- CeO2(110) on top of SrCN2(01-12): r²SCAN+rVV10 separation work 1.55 J m-2, shortest film–substrate distance 2.51 Å, potential step due to the interface dipole -0.336 eV
- Sc2C(0001) on top of CaO(100): r²SCAN+rVV10 (remark: this method failed a lab check: work of separation) separation work 0.425 J m-2
- MgWO4(110) on top of cubic BN(110): r²SCAN+rVV10 separation work 1.56 J m-2, shortest film–substrate distance 1.52 Å, potential step due to the interface dipole -1.13 eV
- CdTe(110) on top of HfSe2(0001): r²SCAN+rVV10 separation work 0.192 J m-2, shortest film–substrate distance 3.64 Å, potential step due to the interface dipole -0.0386 eV